{"compound": "methylated a-SiO2 slab modeling SiOCH, bearing 2.8 Si-CH3 groups and 1.4 OH groups per nm²", "system": "reaction O-H* + AlH3(NMe3) → O-AlH2(NMe3)* + H2 (AlH3(NMe3) = trihydrido(trimethylamine)aluminium), 1.45 nm² supercell, gas pressure 10 Pa", "method": "transition-state theory on optB88-vdW//r2SCAN+rVV10", "remark": "r2SCAN+rVV10 missed its lab check on sticking probabilities; one patch of a glass that a learned potential made; the slab may have a lower form", "log10 of the net rate per site in s⁻¹, ignoring competing reactions (150 °C)": 3.9, "log10 of the net rate per site in s⁻¹, ignoring competing reactions (250 °C)": 3.1, "log10 of the net rate per site in s⁻¹, ignoring competing reactions (350 °C)": 2.6, "log10 of the net rate per site in s⁻¹, ignoring competing reactions (450 °C)": 2.2}